calcium silver zinc silicide (Ca2AgZn4Si3) [P-4m2]
functional: r²SCAN
plasma frequency: 4.32 eV
rms Fermi velocity: 7.53 ×10⁵ m/s
resistivity times mean free path: 21.4 ×10⁻¹⁶ Ω m²
lowest plasma frequency: 2.61 eV
highest plasma frequency: 4.96 eV
resistivity times mean free path along best axis: 16.5 ×10⁻¹⁶ Ω m²

potassium barium tin phosphide (K4Ba2SnP4) [Cc]
functional: r2SCAN+rVV10
mean Bader charge (K): 0.74 e
mean Bader charge (Ba): 1.32 e
mean Bader charge (Sn): 0.79 e
mean Bader charge (P): -1.60 e

intermetallic TiFeCuSn [F-43m]
functional: r²SCAN
electrons per atom (filled shells, Sn 5s): 1.4
band centre from the Fermi level (filled shells, Sn 5s): -9.05 eV
electrons per atom (filled shells, Sn 5p): 3.4
band centre from the Fermi level (filled shells, Sn 5p): -4.17 eV

CaGeTe2 [Pm]
functional: r2SCAN+rVV10
electrons per atom (filled shells, Ge 4s): 1.9
band centre from the valence band top (filled shells, Ge 4s): -7.13 eV
electrons per atom (filled shells, Ge 4p): 2.2
electrons per atom (filled shells, Te 5s): 1.8
band centre from the valence band top (filled shells, Te 5s): -10.89 eV
electrons per atom (filled shells, Te 5p): 4.8